Calculated properties

1. (11-20) Rb2AgRhCl6 surface (P-3m1, #164), d_slab = 10.4 Å: HISS calculated minimum direct band gap 3.342 eV
2. silver aluminium oxide, thin (100)-oriented layer, thickness t ≈ 11 Å: hybrid DFT (HSE06) calculated minimum direct band gap 2.220 eV
3. (100) thallium(I) hexafluoroantimonate surface (C2/m, #12), d_slab = 11.4 Å: HSE12s calculated minimum direct band gap 5.456 eV
4. ordered In0.5Ga0.5S (Cm, #8): mBEEF calculated minimum direct band gap 2.459 eV